First-principles data

formula	space group	functional	plasma energy ħω_p [eV]	root mean square (RMS) electron velocity on the Fermi surface [×10⁵ m/s]	product of resistivity and mean free path [×10⁻¹⁶ Ω m²]	lowest free-carrier plasma energy [eV]	largest principal plasma frequency [eV]	figure of merit ρλ along the optimal transport axis [×10⁻¹⁶ Ω m²]
Pt2YSr	P4/mmm	r2SCAN	5.46	7.68	13.4	5.28	5.54	13.3